Computed values

Formula  Case  Method  Remark  Length of the newly formed Cu-O bond in the product [angstrom]
amorphous SiO2 with 4.1 OH per nm²  reaction O-H* + O-Cu(dmap)* → (O)2Cu* + Hdmap (later ligand exchange; following O-H* + Cu(dmap)2 → O-Cu(dmap)* + Hdmap; the grafted Cu is bonded to one O of the surface; dmap = 1-dimethylamino-2-propoxo), 1.45 nm² cell  r2SCAN+rVV10  may be largely strain; one patch of a glass that a learned potential made  1.75